Calculated properties

## cubic Ba$_{2}$DyBiO$_{6}$ (Fm$\bar{3}$m), P = 2 GPa
GGA-PBEsol results
lattice parameter along the a axis: 8.543 Å
crystallographic density D$_{x}$: 7.907 g/cc
avg. NN distance r$_{NN}$: 2.300 Å
shortest Ba–neighbor distance in the first coordination shell: 3.020 Å
longest Ba bond length in the first coordination shell: 3.020 Å
relative volume variation: -1.545 %
observed: Ba2DyBiO6 (ordered perovskite, Fm-3m) at ambient pressure: a = 8.583 Å